formula & case & method & specific surface energy [J/m²] \\
\hline
lautite (CuAsS) & (011) surface plane & r2SCAN meta-GGA & 0.5 \\